{"formula": "zinc oxide", "case": "Ag(Zn)-S(O) complex, charge 0, spin 1/2, about C3v symmetry, nucleus: Zn with 3 O at 1.95 to 1.96 Å and 1 S at 2.27 Å, 3.78 Å from the atom with the most spin, mean of 3 alike", "xc": "r2SCAN on HSE06 geometries", "quadrupole coupling constant of ⁶⁷Zn [MHz]": 12.6, "net unpaired spin inside the atomic Voronoi polyhedron [electrons]": 0.008}
{"formula": "aluminum nitride", "sg": "P63mc", "case": "ordered alloy with yttrium at a site fraction x = 1/4 on the aluminum sublattice, WZ structure, P3m1 Al3YN4 cell, charge state q = 0, Y substituted on whole (0001) planes, tension ∥ [0001], other σij = 0", "xc": "RPBE", "remark": "the cell distorts with no load, and only one orientation of that was followed; a plane has slipped, so the cell is no longer wurtzite", "true tensile stress at 13.2% strain [GPa]": 27.6}
{"formula": "rhombohedral indium gallium zinc oxide", "sg": "R3m", "case": "Pt(Ga) center, ordered structure, charge state -1, off-center Pt, free-carrier scattering neglected, defect concentration 1 × 10²⁰ cm⁻³, 300 K, RTA", "xc": "HSE06 (partly with r2SCAN force constants) + T-matrix and Boltzmann transport", "remark": "the same calculation in r2SCAN missed its lab check on dopants that give free carriers; the defect's scattering is probably a little low; the real, disordered material conducts heat much less well", "frequency below which phonons carry 50% of the heat [THz]": 1.3, "phonon mean free path at 50% cumulative thermal conductivity [nm]": 220}
{"formula": "hydroxylated α-phase Al2O3(0001) at 15.3 bridging OH per nm²", "case": "reaction O-H* + (O)2GaMe* → (O)3Ga* + CH4 (later ligand exchange; following O-H* + GaMe3 → O-GaMe2* + CH4 and then O-H* + O-GaMe2* → (O)2GaMe* + CH4; the grafted Ga is bonded to two O and one OH of the surface), 1.37 nm² surface cell", "xc": "transition-state theory on RPBE//r2SCAN+rVV10", "remark": "r2SCAN+rVV10 missed its lab check on barriers", "log₁₀(k/s⁻¹) for barrier crossing at 100 °C": -8.1, "log₁₀(k/s⁻¹) for barrier crossing at 200 °C": -3.6, "log₁₀(k/s⁻¹) for barrier crossing at 300 °C": -0.7, "log₁₀(k/s⁻¹) for barrier crossing at 400 °C": 1.3}